crystal & space group & system & method & remark & result \\
\hline
trigonal Cl₆Cs₂Pb & P-3 & neutral O interstitial, 27-atom cell, chemical potentials of the pure elements & DFT (PBEsol) & - & defect formation energy 0.40 eV \\
orthorhombic CuHf₆Zn₅ (0 0 1) & Immm & film 13.8 angstroms in thickness & HSE03 & doubtful: it includes the strain energy of another functional's geometry & surface energy per unit area 1.86 J m-2 \\
monoclinic O₆Se₂Ti & P2₁/c & - & hybrid DFT (HSE06) & - & median photon energy of the optical transitions 7.965 eV \\
SrAuAs & I41md & (110) surface, 4.6 Å film & DFT (PBEsol) & - & VBM depth below vacuum 3.58 eV \\
monoclinic ordered Cd₀.₅Zn₀.₅O & Cm & - & DFT (PBEsol) & - & unit cell dimension a 22.77 Å; length of lattice vector b 3.369 Å; c 5.949 Å \\
hexagonal Al₃Ir (0001) & P6₃/mmc & film 3.9 angstroms in thickness & DFT (PBEsol) & - & surface energy per unit area 1.80 J m-2 \\
orthorhombic Al₂GeMgN₄ & Amm2 & - & PET-OMAD-S (machine-learned potential) & - & atomic volume 11.2 Å^3/atom \\
orthorhombic PtTa (0 0 1) & Pmma & film 10.0 angstroms in thickness & r²SCAN+rVV10 & - & surface energy per unit area 2.83 J m-2 \\
monoclinic GeSe₃Sr (0 0 1) & C2/m & film 14.1 angstroms in thickness & DFT (PBEsol) & - & surface energy per unit area 0.20 J m-2 \\
NbWIr2 & Pmmm & neutral Nb vacancy, 32-atom cell & hybrid DFT (HSE06) & - & D(E) averaged from about 0.4 eV below to about 0.4 eV above EF 0.598 states/eV per atom \\
orthorhombic AlCaGaS₄ & Cmcm & neutral S self-interstitial, simulation box of 56 atoms & DFT (PBEsol) & - & maximum atomic displacement in the host lattice 0.927 Å \\
tetragonal Ga₂MgTi & P4/mmm & Sn at the Mg position, 1 of 8 replaced & DFT (PBEsol) & - & substitutional energy 0.66 eV \\